Calculations on the tetragonal GeV8W (231) surface (I41/a) with r²SCAN yield a work function of 4.0 eV. With r²SCAN+rVV10, we obtain for cubic O7RuV2 (Pa-3) a largest atomic moment of 1.07 μB, a magnetisation of 0.15 T, a size of the spin polarisation at Fermi level of 100 % and a lead of parallel spins over the best other order of 61 meV per magnetic atom. With r²SCAN, we obtain for the orthorhombic CuSiTi (101) surface (Pnma) a work function of 3.9 eV. Calculations on orthorhombic AgAlTe2 (Pmc21) with r²SCAN yield a bulk modulus of 46 GPa.